According to optB88-vdW//r2SCAN+rVV10, the reaction [C4H11O2Si]* + Ru(tmm)(CO)3 → [C4H11O2Si]Ru(tmm)(CO)2* + CO (Ru(tmm)(CO)3 = tricarbonyl(trimethylenemethane)ruthenium) at a full inhibitor layer of butyltrihydroxysilane (bound by Si(nBu)(OH)3 + H* → SiC4H11O2* + H2O; 2.8 per nm²) on a-SiO2 (4.1 OH/nm²) (1.45 nm² cell) (remark: not checked against measurements; one patch of a glass that a learned potential made; the slab has a lower form) has a final-state energy with products adsorbed, relative to reactants at infinite separation of 0.37 eV.
According to r2SCAN+rVV10, monolayer MoS2 with an adsorbed Ta_6 cluster (lowest heaped or upright form) has a smallest Ta-Ta separation within the cluster of 2.37 angstrom, a shortest bond length to surface S of 2.29 angstrom, a total Bader charge of the cluster of 3.39 e, a Σm_Hirshfeld over the cluster atoms (spin only) of 1.0 μB and an E_adh (vs. isolated cluster at its as-adsorbed geometry, positive if bound) of 8.98 eV.
According to DD-r2SCAN, Rh on Ga's site in wurtzite GaN (space group P63mc) (net spin 1 μB at charge +1 and 2 μB at charge 0) has a total mass-weighted distortion ΔQ (+1/0) of 1.44 amu^½ Å and a maximum ionic displacement between the +1 and 0 charge states of 0.15 angstrom.
At the HSE level, the intralayer Se interstitial in freestanding monolayer 2H-WSe2 under 4% biaxial tensile strain (remark: the same atoms are lower as another defect; such sites, shapes and spins missed their lab check) shows a M_tot (spin only, q = +2) of 0.0 μB and a M_tot (spin only, q = +1) of 1 μB.